Simulation summary

Within PBE+D3(BJ), Bi4S3Te3 (space group C2/m, No. 12) (remark: doubtful: the result may have an error that comes from the set-up or the analysis) is found to have a mean distance from the Bi site to its first shell of neighbours of 2.932 Å.